Cu7Si in Fm-3m, no. 225, neutral Cu monovacancy (next to 12 Cu), 32-atom supercell, Si-rich conditions by PBEsol -> formation energy 0.77 eV
SnAl4Ag3Ba2 in P-4m2, no. 115, neutral Ba monovacancy, 30-atom cell, chemical potentials of the pure elements by r2SCAN+SOC (remark: doubtful: it includes the strain energy of another functional's geometry) -> formation energy 3.26 eV
NbTaY6O14 in C2/m, no. 12, neutral Nb interstitial, 44-atom cell, chemical potentials of the pure elements by HSE06 -> formation energy 3.19 eV
Sn4Ti6Hf in R-3m, no. 166, neutral Ti-on-Hf antisite defect, 44-atom cell, chemical potentials of the pure elements by r2SCAN-L (remark: doubtful: it includes the strain energy of another functional's geometry) -> formation energy 0.38 eV
MgBa2P2 in Ibam, no. 72, neutral Mg interstitial, 30-atom cell, chemical potentials of the pure elements by PET-MAD-S 1.6 (machine-learned potential) -> formation energy 0.97 eV
CdCu2Ca5 in I4/mcm, no. 140, neutral Cu monovacancy, 32-atom cell, chemical potentials of the pure elements by r2SCAN -> formation energy 0.64 eV
InRh4Hf3 in R-3m, no. 166, neutral Hf-on-Rh antisite defect (8-fold site), 32-atom cell, chemical potentials of the pure elements by PET-OMat-S (machine-learned potential) -> formation energy 2.47 eV
CuAuK4As2 in C2/m, no. 12, neutral Cu monovacancy, 32-atom cell, chemical potentials of the pure elements by rev-vdW-DF2 (remark: doubtful: it includes the strain energy of another functional's geometry) -> formation energy 0.81 eV
Cu2BaGeS4 in P3121, no. 152, neutral H interstitial defect, 24-atom cell, chemical potentials of the pure elements by HSE06 (remark: doubtful: it includes the strain energy of another functional's geometry) -> formation energy 1.52 eV
Cd2HgSe3 in R3, neutral Cd vacancy (site 2 of 2), 24-atom cell, from the pure elements by LDA (remark: doubtful: it includes the strain energy of another functional's geometry) -> formation energy 3.32 eV
Zn5CdSeTe5 in P3m1, no. 156, neutral Cu interstitial defect, 36-atom cell, chemical potentials of the pure elements by PBEsol -> formation energy 2.15 eV
KAsS3 in P21, no. 4, neutral K monovacancy, 30-atom cell, chemical potentials of the pure elements by r2SCAN -> formation energy 3.86 eV
Ni3TiSi4 in Pmc21, no. 26, neutral Ni monovacancy (12-fold site), 32-atom cell, chemical potentials of the pure elements by PBEsol -> formation energy 1.86 eV
Fe2RuScC in P4/mmm, no. 123, neutral Ru-on-Fe antisite defect, 30-atom cell, chemical potentials of the pure elements by HSE06 (remark: doubtful: it includes the strain energy of another functional's geometry) -> formation energy -0.73 eV
antiperovskite PbLa3C, neutral Pb monovacancy, 40-atom cell, chemical potentials of the pure elements by r2SCAN -> formation energy 4.20 eV
Sn3Zn6Sr2 in P31m, no. 157, neutral Zn monovacancy (8-fold site), 33-atom cell, chemical potentials of the pure elements by rMS-RPBEl (remark: doubtful: it includes the strain energy of another functional's geometry) -> formation energy 0.53 eV